First-principles data

Within r2SCAN meta-GGA, monoclinic FeIr in Cm is found to have a Fe 3d orbital occupancy per atom of 6.5, an occupied Fe 3d band centre relative to E_F of -3.45 eV, an Ir 5d orbital occupancy per atom of 8.0 and an occupied Ir 5d band centre relative to E_F of -3.69 eV.